Calculated properties

[r²SCAN on HSE06 geometries] hexagonal La2O3 [P-3m1], vacancy of O next to a vacancy of O, charge +1, spin 1/2, on the O site with 6 La at a mean 2.73 Å and the O site with 4 La at a mean 2.39 Å, about Cs symmetry, nucleus: La with 6 O at 2.35 to 2.62 Å, 4.02 Å from the atom with the most spin (remark: hardly checked against measurements for such a metal; the orbital term is left out, and may be large; the isotropic part lacks core polarization): isotropic HFCC for lanthanum-139 = 171 MHz, ¹³⁹La dipolar hyperfine term A_dip (A∥ = A_iso + 2A_dip) = 7.12 MHz